| Formula | Symmetry | System | Method | Result | measured |
|---|---|---|---|---|---|
| pyrochlore Lu$_2$Ti$_2$O$_7$ | - | - | MACE-MPA-0 (machine-learned potential) | bulk modulus K 197 GPa | - |
| Pd3Ru2PtSi3 | Amm2 | -1% biaxial strain in the (001) plane | GGA-PBEsol | volume 13.8 A^3/atom | - |
| SiSe$_2$ | P$\bar{3}$m1 | - | GW (G₀W₀@PBE) | calculated electronic band gap 1.01 eV | SiSe2 (phase not stated): band gap = 2.4 eV |
| Hf3W3Si2C4 | P3m1 | - | SevenNet-l3i5 (machine-learned potential) | G$_{VRH}$ 74.33 GPa; Young's modulus (Voigt–Reuss–Hill average) 200.1 GPa; elastic stiffness constant C$_{11}$ 296.8 GPa; elastic stiffness constant C$_{12}$ 180.6 GPa; elastic stiffness constant C$_{13}$ 179.7 GPa; elastic stiffness constant C$_{33}$ 276.1 GPa | - |
| ordered TaNbCTe$_{0.5}$S$_{0.5}$ | Pmm2 | - | GGA-PBE | average DOS within approximately ±0.2 eV of the Fermi level 0.383 states/eV per atom | - |
| ordered Ba$_{0.5}$Sr$_{0.5}$TiO$_3$ | Cm | +3% biaxial strain parallel to (001) | GGA-PBE | calculated electronic band gap 2.32 eV | Ba0.5Sr0.5TiO3 (alloy, Pm-3m): optical gap = 3.05 eV (film, spin-coated at 5500 rpm on Si, annealed at 850 C, Tauc plot from reflectance) |
| CoNi2Al3 | P4/mmm | +6.75% shear strain between [100] and [001] | PBE+rVV10L | average DOS within approximately ±0.2 eV of the Fermi level 0.500 states/eV per atom; E(ε) − E(0) 21.93 meV per atom; shear stress component 8.710 GPa | - |
| CdZnSSe | R3m | - | GGA-PBE | enthalpy of formation -0.63 eV atom⁻¹ | - |
| Ti3Sn | Cmcm | +1% uniaxial strain along [010] | LDA | average DOS within approximately ±0.2 eV of the Fermi level 0.914 states/eV per atom; E(ε) − E(0) 0.742 meV per atom; uniaxial stress (tension positive) 1.458 GPa | - |
| ordered In$_{0.5}$GaAl$_{0.5}$O$_3$ | R3 | [0001] axis strained uniaxially by +2% | GGA-PBE | E(ε) − E(0) 2.741 meV per atom; uniaxial stress (tension positive) 4.824 GPa | - |
| palladium nickel germanide (PdNi$_3$Ge$_4$) | Pm | - | GGA-PBEsol | enthalpy of formation -0.39 eV atom⁻¹ | - |
| Pb2HfSnO6 | P4/mmm | - | GGA-PBE | enthalpy of formation -1.94 eV atom⁻¹ | - |